Computed values

Compound & Symmetry & Theory & Heyd–Scuseria–Ernzerhof (HSE06) energy gap Eg [eV] \\
\hline
Li₃Ni₄F₁₈ & R3 & DFT-HSE06 & 0.00 \\
CsFe₂O₄ & P-1 & DFT-HSE06 & 1.97 \\
CuMnF₄ & C2/m & DFT-HSE06 & 2.63 \\
FeRhO₃ & P6₃/mmc & DFT-HSE06 & 2.31 \\
Li₂FeO₃ & C2 & DFT-HSE06 & 2.15 \\
Fe₃O₅ & C2/c & DFT-HSE06 & 0.76 \\
SrCuPt2O6 & Cmmm & DFT-HSE06 & 1.63 \\